First-principles data

compound, functional, remark, "formation energy (against Al(s), CH4(g), HI(g) and H2(g)) [eV]"
AlCpI adsorbed on Al/Cu-terminated θ-CuAl2(101), optB88-vdW//rev-vdW-DF2, "the same calculation in rev-vdW-DF2 missed its lab check; some starts fell apart, so it may be short-lived", 3.49